Simulation summary

Within Boltzmann equation in r2SCAN, HfO2 (Pca21) is found to have a share of the lattice thermal conductivity that is tunnelling between modes in r2SCAN at 300 K of 3.39 %, a ratio of the best direction's lattice thermal conductivity to the worst's at 300 K by the Boltzmann equation in r2SCAN of 1.20, a lattice thermal conductivity in its worst direction at 300 K by the Boltzmann equation in r2SCAN of 10.26 W/(m K), a mean width of the phonons, as a share of their frequency, in r2SCAN at 300 K of 1.7 % and a mean lattice thermal conductivity at 300 K by the Boltzmann equation in r2SCAN of 11.02 W/(m K). When HfO2 (phase not stated) is measured, the thermal conductivity is 1.7 W/(m K).
Within Boltzmann equation in r2SCAN, Ca2Hf3O8 (C2/m) is found to have a share of the lattice thermal conductivity that is tunnelling between modes in r2SCAN at 300 K of 4.09 %, a ratio of the best direction's lattice thermal conductivity to the worst's at 300 K by the Boltzmann equation in r2SCAN of 1.73, a lattice thermal conductivity in its worst direction at 300 K by the Boltzmann equation in r2SCAN of 5.20 W/(m K), a mean width of the phonons, as a share of their frequency, in r2SCAN at 300 K of 1.8 % and a mean lattice thermal conductivity at 300 K by the Boltzmann equation in r2SCAN of 7.14 W/(m K).
Within Boltzmann equation in r2SCAN, Cu2SiTe2S (Cmc2_1) is found to have a share of the lattice thermal conductivity that is tunnelling between modes in r2SCAN at 300 K of 1.81 %, a ratio of the best direction's lattice thermal conductivity to the worst's at 300 K by the Boltzmann equation in r2SCAN of 1.09, a lattice thermal conductivity in its worst direction at 300 K by the Boltzmann equation in r2SCAN of 4.22 W/(m K), a mean width of the phonons, as a share of their frequency, in r2SCAN at 300 K of 2.1 % and a mean lattice thermal conductivity at 300 K by the Boltzmann equation in r2SCAN of 4.38 W/(m K).
Within Boltzmann equation in r2SCAN, Cu2MgSnS4 (I-42m) is found to have a share of the lattice thermal conductivity that is tunnelling between modes in r2SCAN at 300 K of 2.47 %, a ratio of the best direction's lattice thermal conductivity to the worst's at 300 K by the Boltzmann equation in r2SCAN of 1.12, a lattice thermal conductivity in its worst direction at 300 K by the Boltzmann equation in r2SCAN of 5.37 W/(m K), a mean width of the phonons, as a share of their frequency, in r2SCAN at 300 K of 3.4 % and a mean lattice thermal conductivity at 300 K by the Boltzmann equation in r2SCAN of 5.80 W/(m K).
Within Boltzmann equation in r2SCAN, Hg2BeTe3 (Cmc2_1) is found to have a share of the lattice thermal conductivity that is tunnelling between modes in r2SCAN at 300 K of 11.02 %, a ratio of the best direction's lattice thermal conductivity to the worst's at 300 K by the Boltzmann equation in r2SCAN of 1.30, a lattice thermal conductivity in its worst direction at 300 K by the Boltzmann equation in r2SCAN of 0.64 W/(m K), a mean width of the phonons, as a share of their frequency, in r2SCAN at 300 K of 4.7 % and a mean lattice thermal conductivity at 300 K by the Boltzmann equation in r2SCAN of 0.73 W/(m K).
Within Boltzmann equation in r2SCAN, Mg2OTe (Pmmn) is found to have a share of the lattice thermal conductivity that is tunnelling between modes in r2SCAN at 300 K of 6.70 %, a ratio of the best direction's lattice thermal conductivity to the worst's at 300 K by the Boltzmann equation in r2SCAN of 2.07, a lattice thermal conductivity in its worst direction at 300 K by the Boltzmann equation in r2SCAN of 2.85 W/(m K), a mean width of the phonons, as a share of their frequency, in r2SCAN at 300 K of 3.3 % and a mean lattice thermal conductivity at 300 K by the Boltzmann equation in r2SCAN of 4.41 W/(m K).
Within Boltzmann equation in r2SCAN, Tb7RhBr12 (R-3) is found to have a share of the lattice thermal conductivity that is tunnelling between modes in r2SCAN at 300 K of 17.48 %, a ratio of the best direction's lattice thermal conductivity to the worst's at 300 K by the Boltzmann equation in r2SCAN of 1.03, a lattice thermal conductivity in its worst direction at 300 K by the Boltzmann equation in r2SCAN of 0.57 W/(m K), a mean width of the phonons, as a share of their frequency, in r2SCAN at 300 K of 3.3 % and a mean lattice thermal conductivity at 300 K by the Boltzmann equation in r2SCAN of 0.57 W/(m K).
Within Boltzmann equation in r2SCAN, benitoite-type BaSnSi3O9 is found to have a share of the lattice thermal conductivity that is tunnelling between modes in r2SCAN at 300 K of 10.5 %, a ratio of the best direction's lattice thermal conductivity to the worst's at 300 K by the Boltzmann equation in r2SCAN of 1.56, a lattice thermal conductivity in its worst direction at 300 K by the Boltzmann equation in r2SCAN of 2.87 W/(m K), a mean width of the phonons, as a share of their frequency, in r2SCAN at 300 K of 1.7 % and a mean lattice thermal conductivity at 300 K by the Boltzmann equation in r2SCAN of 3.41 W/(m K).
Within Boltzmann equation in r2SCAN, Li2EuSiS4 (I-42m) is found to have a share of the lattice thermal conductivity that is tunnelling between modes in r2SCAN at 300 K of 5.04 % and a mean width of the phonons, as a share of their frequency, in r2SCAN at 300 K of 1.9 %.
Within Boltzmann equation in r2SCAN, Cu2MgSiS4 (Pmn2_1) is found to have a share of the lattice thermal conductivity that is tunnelling between modes in r2SCAN at 300 K of 3.72 %, a ratio of the best direction's lattice thermal conductivity to the worst's at 300 K by the Boltzmann equation in r2SCAN of 1.28, a lattice thermal conductivity in its worst direction at 300 K by the Boltzmann equation in r2SCAN of 4.15 W/(m K), a mean width of the phonons, as a share of their frequency, in r2SCAN at 300 K of 2.7 % and a mean lattice thermal conductivity at 300 K by the Boltzmann equation in r2SCAN of 4.80 W/(m K).
Within Boltzmann equation in r2SCAN, FeRh2Se4 (C2/m) is found to have a share of the lattice thermal conductivity that is tunnelling between modes in r2SCAN at 300 K of 5.52 % and a mean width of the phonons, as a share of their frequency, in r2SCAN at 300 K of 2.2 %.
Y6WO12 (R-3) was studied in Boltzmann equation in r2SCAN, where its share of the lattice thermal conductivity that is tunnelling between modes in r2SCAN at 300 K equals 11.9 %, its ratio of the best direction's lattice thermal conductivity to the worst's at 300 K by the Boltzmann equation in r2SCAN equals 1.33, its lattice thermal conductivity in its worst direction at 300 K by the Boltzmann equation in r2SCAN equals 4.06 W/(m K), its mean width of the phonons, as a share of their frequency, in r2SCAN at 300 K equals 2.5 % and its mean lattice thermal conductivity at 300 K by the Boltzmann equation in r2SCAN equals 4.51 W/(m K).
Cu2ZnSiSeS3 (Cm) was studied in Boltzmann equation in r2SCAN, where its share of the lattice thermal conductivity that is tunnelling between modes in r2SCAN at 300 K equals 1.71 %, its ratio of the best direction's lattice thermal conductivity to the worst's at 300 K by the Boltzmann equation in r2SCAN equals 1.16, its lattice thermal conductivity in its worst direction at 300 K by the Boltzmann equation in r2SCAN equals 6.37 W/(m K), its mean width of the phonons, as a share of their frequency, in r2SCAN at 300 K equals 2.5 % and its mean lattice thermal conductivity at 300 K by the Boltzmann equation in r2SCAN equals 6.73 W/(m K).
ordered Ba0.25Sr0.75O (Pm-3m) was studied in Boltzmann equation in r2SCAN, where its share of the lattice thermal conductivity that is tunnelling between modes in r2SCAN at 300 K equals 7.61 %, its ratio of the best direction's lattice thermal conductivity to the worst's at 300 K by the Boltzmann equation in r2SCAN equals 1.00, its lattice thermal conductivity in its worst direction at 300 K by the Boltzmann equation in r2SCAN equals 4.01 W/(m K), its mean width of the phonons, as a share of their frequency, in r2SCAN at 300 K equals 5.7 % and its mean lattice thermal conductivity at 300 K by the Boltzmann equation in r2SCAN equals 4.01 W/(m K).
Within Boltzmann equation in r2SCAN, SrO3 (Aea2) is found to have a share of the lattice thermal conductivity that is tunnelling between modes in r2SCAN at 300 K of 11.35 %, a ratio of the best direction's lattice thermal conductivity to the worst's at 300 K by the Boltzmann equation in r2SCAN of 1.15, a lattice thermal conductivity in its worst direction at 300 K by the Boltzmann equation in r2SCAN of 2.26 W/(m K), a mean width of the phonons, as a share of their frequency, in r2SCAN at 300 K of 7.5 % and a mean lattice thermal conductivity at 300 K by the Boltzmann equation in r2SCAN of 2.47 W/(m K).
Cd2P2O7 (P-1) was studied in Boltzmann equation in r2SCAN, where its share of the lattice thermal conductivity that is tunnelling between modes in r2SCAN at 300 K equals 20.71 %, its ratio of the best direction's lattice thermal conductivity to the worst's at 300 K by the Boltzmann equation in r2SCAN equals 1.86, its lattice thermal conductivity in its worst direction at 300 K by the Boltzmann equation in r2SCAN equals 1.19 W/(m K), its mean width of the phonons, as a share of their frequency, in r2SCAN at 300 K equals 3.5 % and its mean lattice thermal conductivity at 300 K by the Boltzmann equation in r2SCAN equals 1.76 W/(m K).